Computed values

Q: What does HSE06 on r2SCAN geometries give for SnO2 (P42/mnm) with Mo on 6.25% of the Sn sites (1.7×10²¹ cm⁻³) (periodic array of neutral dopants, at the undoped r2SCAN lattice, no spin-orbit coupling) (remark: not checked against measurements)?
A: The mean energy of the lowest minority-spin Mo d level in the conduction band (above the valence band edge) is 5.08 eV, the bottom of the lowest minority-spin Mo d level in the conduction band (above the valence band edge) is 4.94 eV, the top of the lowest minority-spin Mo d level in the conduction band (above the valence band edge) is 5.18 eV, the filling of the lowest minority-spin Mo d level in the conduction band is 0.0 % and the share on Mo of the lowest minority-spin Mo d level in the conduction band is 76 %.